compound & system & functional & remark & share of the named motion in the band [%] \\
\hline
α-cristobalite SiO2(101) with 4.9 single silanols per nm² & band of the symmetric Si-Cl stretch of Cl bonded to Si (mixed with the motion of the slab's own bonds; skeletal bend at Si bonded to three Cl and O; one mode per cell) at the reacting site after the step O-H* + Si(nPr)Cl3 → O-SiCl3* + C3H8, 1.6 nm² cell & r²SCAN+rVV10 & the product may have lower forms; less sure, as it couples to atoms that were held & 60 \\
(2×1)-reconstructed Si(001) with all other surface sites left bare & band of the bend of SiH bonded to Ge and two Si (mixed with the bend of SiH bonded to three Si; the higher in wavenumber of 2 such; one mode per cell) at the reacting site after the step SiH2* → SiH* + H* (bridging neighbouring atoms of two dimers in one row (Si and Ge)), computational cell 2.4 nm² in area & r²SCAN+rVV10 & the product may have lower forms & 66 \\